First-principles data

## diamond cubic elemental silicon, (C_Si–Clᵢ) defect complex, charge -1, Cs but nearly C3v symmetry, local vibrational mode: the 3rd highest of 3, mainly a stretch of Si-Cl
RPBE at r2SCAN's lattice results
harmonic wavenumber (64-site cell, one k-point): 527 cm-1